DFT results

| compound | space group | case | functional | remark | result |
|---|---|---|---|---|---|
| MnFe2Al | F-43m, #216 | neutral Fe vacancy (next to 4 Fe and 4 Mn), supercell size: 32 atoms, reference: pure elements | r²SCAN | doubtful: the cell may not be fully relaxed | defect formation energy 0.35 eV |
| Cu2Te | Cmcm, #63 | - | r2SCAN+rVV10 | - | density of electronic states g(E) within roughly 0.2 eV on either side of the Fermi level 0.408 states/eV per atom |